DFT results

When a Zn atom (bonded to 4 O at 1.91 to 1.96 Å) in non-crystalline In-Zn oxide of metal composition In:Zn = 2:1 (defect-free, melt-quenched sample 5) is calculated with r²SCAN (remark: such values missed their lab check; a learned potential made the glass), the QCC C_Q for Zn-67 is 15.1 MHz and the quadrupolar asymmetry is 0.86.
When a Zn atom (bonded to 5 O at 2.05 to 2.19 Å) in amorphous In-Zn oxide (In:Zn = 1:5) (defect-free, quenched sample 4) is calculated with HSE06 on r2SCAN geometries (remark: such values missed their lab check; a learned potential made the glass), the QCC C_Q for Zn-67 is 9.0 MHz.
We ran LAK on r2SCAN geometries on a Zn atom (neighbours O at 1.89, 1.90 and 1.95 Å; nearest metal Zn at 2.83 Å; 2.84 Å from the defect) at an O vacancy (charge +2; the missing O was bonded to 4 Zn; nearest metals Zn at 2.2 Å, Zn at 2.6 Å, Zn at 2.8 Å, Ga at 3.1 Å and Zn at 3.3 Å) in non-crystalline Ga-Zn oxide of metal composition Ga:Zn = 1:2 (remark: such values missed their lab check; a learned potential made the glass; includes a lasting rearrangement of the glass) and found that its QCC C_Q for Zn-67 is 45.7 MHz and its quadrupolar asymmetry is 0.20.
We ran LAK on r2SCAN geometries on a Zn atom (bonded to 5 O; to 4 O without the defect; 1.94 Å from the defect) at an O vacancy (charge +2; the missing O was bonded to 1 In and 3 Zn; nearest metals Zn at 1.9 Å, Zn at 2.1 Å, In at 2.5 Å, Zn at 2.6 Å and Zn at 3.1 Å) in amorphous In-Ga-Zn oxide (In:Ga:Zn = 2:1:3) (remark: such values missed their lab check; a learned potential made the glass) and found that its QCC C_Q for Zn-67 is 24.5 MHz.
When a Zn atom (bonded to 4 O; 3.21 Å from the defect) at interstitial H (charge -1; as a hydroxyl; nearest metals Ga at 2.3 Å, Ga at 2.4 Å, Ga at 2.4 Å, Zn at 2.7 Å and Ga at 3.1 Å) in non-crystalline Ga-Zn oxide of metal composition Ga:Zn = 5:1 is calculated with HSE06 on r2SCAN geometries (remark: such values missed their lab check; a learned potential made the glass; metals trap two of the electrons; includes a lasting rearrangement of the glass), the QCC C_Q for Zn-67 is -21.3 MHz.
When a Zn atom (bonded to 4 O; 3.74 Å from the defect) at an O vacancy with one H 2.5 Å away (charge -1; as H on metal; the missing O was bonded to 2 Ga and 1 Zn; the metals nearest to the vacant site are Ga at 1.4 Å, Zn at 1.6 Å, Ga at 2.9 Å, Ga at 3.4 Å and Zn at 3.4 Å) in amorphous In-Ga-Zn-O (In:Ga:Zn = 2:3:1) is calculated with HSE06 on r2SCAN geometries (remark: such values missed their lab check; a learned potential made the glass; metals trap two of the electrons, and in HSE06 such forms are almost never as stable as charge +1), the QCC C_Q for Zn-67 is 31.3 MHz.
When a Zn atom (with a share of the trapped electrons; neighbours O at 2.03, 2.06 and 2.07 Å; nearest metal Ga at 2.56 Å; 1.42 Å from the defect) at an O vacancy (charge 0; the missing O was bonded to 1 Ga and 3 Zn; nearest metals Zn at 1.4 Å, Ga at 1.6 Å, Zn at 2.4 Å, Zn at 2.6 Å and Zn at 3.3 Å) in amorphous In-Ga-Zn-O (In:Ga:Zn = 1:3:6) is calculated with HSE06 on r2SCAN geometries (remark: such values missed their lab check; a learned potential made the glass; includes a lasting rearrangement of the glass; the sign means little, as η is near 1), the QCC C_Q for Zn-67 is 13.0 MHz and the quadrupolar asymmetry is 0.97.
When a Zn atom (bonded to 3 O; to 4 O without the defect; 1.71 Å from the defect) at an O vacancy with one H 3.0 Å away (charge -1; as H on metal; the missing O was bonded to 1 In and 2 Zn; the metals nearest to the vacant site are In at 1.5 Å, Zn at 1.7 Å, Zn at 2.6 Å, Ga at 3.1 Å and Zn at 3.1 Å) in amorphous In-Ga-Zn oxide (In:Ga:Zn = 1:1:4) is calculated with r²SCAN (remark: such values missed their lab check; a learned potential made the glass; metals trap two of the electrons, and in HSE06 such forms are almost never as stable as charge +1), the QCC C_Q for Zn-67 is 13.7 MHz and the quadrupolar asymmetry is 0.74.
When a Zn atom (bonded to 4 O; 3.99 Å from the defect) at interstitial H (charge -1; as a hydroxyl; nearest metals Zn at 2.4 Å, Zn at 2.5 Å, Zn at 2.6 Å, Zn at 2.8 Å and In at 3.3 Å) in amorphous In-Zn oxide (In:Zn = 1:1) is calculated with r²SCAN (remark: such values missed their lab check; a learned potential made the glass; it may ionize in a larger cell; metals trap two of the electrons, and in HSE06 such forms are almost never as stable as charge +1), the QCC C_Q for Zn-67 is 36.2 MHz and the quadrupolar asymmetry is 0.36.
When a Zn atom (bonded to 4 O; 3.58 Å from the defect) at interstitial H (charge -1; as a hydroxyl; nearest metals Zn at 2.5 Å, Zn at 2.5 Å, Zn at 2.8 Å, Zn at 2.9 Å and Ga at 3.0 Å) in non-crystalline Ga-Zn oxide of metal composition Ga:Zn = 1:5 is calculated with LAK on r2SCAN geometries (remark: such values missed their lab check; a learned potential made the glass; metals trap two of the electrons, and in HSE06 such forms are almost never as stable as charge +1; includes a lasting rearrangement of the glass; the sign means little, as η is near 1), the QCC C_Q for Zn-67 is 14.8 MHz.
When a Zn atom (bonded to 4 O; 3.36 Å from the defect) at an O vacancy with one H 3.4 Å away (charge +1; as H on metal; the missing O was bonded to 2 Ga and 1 Zn; the metals nearest to the vacant site are Ga at 1.7 Å, Ga at 2.0 Å, Zn at 2.1 Å, Ga at 3.3 Å and Zn at 3.4 Å) in amorphous Ga-Zn oxide (Ga:Zn = 2:1) is calculated with r²SCAN (remark: such values missed their lab check; a learned potential made the glass), the QCC C_Q for Zn-67 is -26.5 MHz and the quadrupolar asymmetry is 0.31.
We ran HSE06 on r2SCAN geometries on a Zn atom (bonded to 5 O at 2.03 to 2.12 Å) in non-crystalline In-Zn oxide of metal composition In:Zn = 1:3 (defect-free, melt-quenched sample 5) (remark: such values missed their lab check; a learned potential made the glass) and found that its QCC C_Q for Zn-67 is 19.2 MHz.